Simulation summary

Task: estimate the r²SCAN result for tetragonal Hf2CoRh in P4/mmm, No. 123.
Answer: size of the Co NMR quadrupolar coupling C_Q 16.9 MHz, max. NQR freq. (Co) 3.62 MHz, EFG tensor eigenvalue V_zz for Rh 3.61 ×10²¹ V/m² and asymmetry parameter η of the Rh EFG tensor 0.00

Task: estimate the r²SCAN result for cubic Sm3GaC in Pm-3m, No. 221.
Answer: ε″ (interband, 3 eV) 11 and ε″ (interband, 5 eV) 6.4